Calculated properties

Formula & Space group & Case & Theory & Calculated largest gap near EF [eV] & Calculated energy of the lowest unoccupied state relative to the highest occupied state [eV] \\
\hline
Rb4HCl2Br & P2/m, no. 10 & neutral missing chlorine atom (V_Cl) (site 2 of 2), supercell of 32 atoms & GGA-PBEsol & 2.345 & 0.427 \\